DFT results

Task: estimate the DFT-PBEsol result for Ta at the Hf position in cubic Laves phase HfFe$_2$ (x_Ta = 25%).
Answer: density of states N(E) averaged over approximately E$_F$ ± 0.4 eV 0.975 states/eV per atom, spin polarisation of the electronic states near the Fermi level -17.16 %, total spin magnetic moment of the cell 12.21 μ_B and maximum spin magnetic moment on a single atom 1.729 μ_B

Q: What does rMS-RPBEl give for a neutral Pt-on-Y antisite defect in Y$_2$Pt$_3$AgGe$_4$ in P-4m2 (supercell of 30 atoms)?
A: The density of states N(E) averaged over approximately E$_F$ ± 0.4 eV is 0.415 states/eV per atom.

Q: What does hybrid DFT (HSE06) give for neutral B in an interstitial position in YAlSi in P31m (supercell of 27 atoms)?
A: The density of states N(E) averaged over approximately E$_F$ ± 0.4 eV is 0.305 states/eV per atom.

Task: estimate the optB88-vdW result for CaMgAl4 in F-43m.
Answer: density of states N(E) averaged over approximately E$_F$ ± 0.4 eV 0.547 states/eV per atom